formula  space group  case  theory  remark  result
Sn2PdCo  P-3m1, No. 164  -  rSCAN  -  density of states within about 0.2 eV of the Fermi level 0.538 states/eV per atom; mean Fermi velocity 6.665 10⁵ m/s
CrMoAs2  Pmc21  at 4 GPa  DFT-LDA  -  density of states within about 0.2 eV of the Fermi level 0.851 states/eV per atom
Ni4PtCo  C2/m, No. 12  -  DFT (PBEsol)  -  density of states within about 0.2 eV of the Fermi level 1.225 states/eV per atom; spin polarisation near the Fermi level -71.97 %; largest spin moment on one atom 1.783 μB
MoTi4GeSi2  Imm2, No. 44  +2.4% equibiaxial strain in (001)  r2SCAN+SOC  -  density of states within about 0.2 eV of the Fermi level 0.578 states/eV per atom
In4AlN3P2  Cm  -  r2SCAN meta-GGA  -  density of states within about 0.2 eV of the Fermi level 0.037 states/eV per atom
ReVSe2Te2  P-6m2, No. 187  -  DFT-LDA  -  density of states within about 0.2 eV of the Fermi level 0.806 states/eV per atom; spin polarisation near the Fermi level -11.16 %; largest spin moment on one atom 0.475 μB
SnCu4Pd  F-43m, No. 216  -  rMS-RPBEl  -  density of states within about 0.2 eV of the Fermi level 0.485 states/eV per atom
Ni3Rh3Mo4  P3m1, No. 156  -  DFT (PBEsol)  -  density of states within about 0.2 eV of the Fermi level 1.377 states/eV per atom; spin polarisation near the Fermi level -4.03 %; largest spin moment on one atom 0.224 μB
potarite (HgPd)  P4/mmm, No. 123  -  r2SCAN meta-GGA  -  density of states within about 0.2 eV of the Fermi level 0.259 states/eV per atom; mean Fermi velocity 10.34 10⁵ m/s
CsCl-type IrTi  -  pressure: 8 GPa  r2SCAN+rVV10  -  density of states within about 0.2 eV of the Fermi level 1.657 states/eV per atom
Ni2CaSb2  I4/mmm, No. 139  -  WC  -  density of states within about 0.2 eV of the Fermi level 0.492 states/eV per atom
MoPt3Cu2  P4/mmm  -1% biaxial strain in the (001) plane  r2SCAN meta-GGA  doubtful  density of states within about 0.2 eV of the Fermi level 0.542 states/eV per atom
Ti2FeSi2  Immm, No. 71  -  DFT-LDA  -  density of states within about 0.2 eV of the Fermi level 0.736 states/eV per atom
B2 CoGa  Pm-3m  -  BLYP  -  density of states within about 0.2 eV of the Fermi level 0.816 states/eV per atom; mean Fermi velocity 2.451 10⁵ m/s
Ni5IrTaTi  Pmm2, No. 25  -  DFT-LDA  doubtful: the average over energy may be far from the value at the Fermi level itself, and can even change the other way  density of states within about 0.2 eV of the Fermi level 0.402 states/eV per atom
Sn6AuCu3  R-3m, No. 166  with the lattice vectors of Pd3AuSn6  r2SCAN+rVV10  -  density of states within about 0.2 eV of the Fermi level 0.410 states/eV per atom